Simulation summary

Within DD-RSH-CAM, a Cl atom occupying an O lattice site in N6 O1 P4 (Pnnm, no. 58) is found to have an E(0/+) - E_VBM of 3.63 eV, a donor ionization energy (0/+) of 4.10 eV, an acceptor ionization energy (-/0) of 3.97 eV and an E_CBM - E(-/0) of 3.76 eV. Within r²SCAN, the (0001) surface of Ti2FeRhSb2 (R3m) (ending in Sb over Fe) is found to have an electron work function of 4.96 eV.